GaBiO4 [Cmmm], (100) surface plane, t_film = 9.9 Å by PBEsol+D3(BJ) -> calculated energy gap 0.00 eV
Y3PdAg2 [P4/mmm], (110) surface, 5.0 Å film by optB86b-vdW -> calculated energy gap 0.00 eV
Mg2Sn2GeO8 [C2/m], (100) surface plane, t_film = 5.0 Å by DFT-HSE06 -> calculated energy gap 4.59 eV
MgAg3Ga3, (10-11) film, about 13 Å thick (on the ordered crystal's own axes) by DFT-HSE06 -> calculated energy gap 0.00 eV
Si [C2/m], (001) surface plane, H-passivated thin film, t = 12.5 Å by r2SCAN+rVV10 -> calculated energy gap 0.85 eV; vs experiment: bulk Si (phase not stated): band gap = 1.12 eV (298 K, indirect, bulk)
CaC2-type BaO2 by DFT-HSE06 -> calculated energy gap 3.80 eV
KAg3ZrSe2S2 [Cmm2] by WC -> calculated energy gap 1.09 eV
Sc6Al2O [Fm-3m], (111) surface plane, t_film = 10.1 Å by r2SCAN+rVV10 -> calculated energy gap 0.00 eV
LaRu2B2, (010)-cut slab, t ≈ 9 Å, outermost La atoms replaced with Y by HISS -> calculated energy gap 0.00 eV
CaHgO2 [R-3m], (11-20) surface plane, t_film = 7.1 Å by DFT-PBEsol -> calculated energy gap 2.40 eV
CaRhSn2, (001) film, about 15 Å thick, with In for the outermost Sn by DFT-HSE06 -> calculated energy gap 0.00 eV
RbHgTlCl6 [P312], (11-20) surface plane, t_film = 3.4 Å by DFT-HSE06 -> calculated energy gap 4.13 eV
Ag7Cu3 [Amm2], (010) surface plane, t_film = 4.0 Å by DFT-PBEsol -> calculated energy gap 0.00 eV
LaFeSnN [P4/nmm] by DFT-PBEsol -> calculated energy gap 0.00 eV
Sr2CaSe3 [Cmcm] by GLLB-SC -> calculated energy gap 3.77 eV
CaRuGa2 [Pnma], (100) surface, 11.0 Å film by DFT-HSE06 -> calculated energy gap 0.00 eV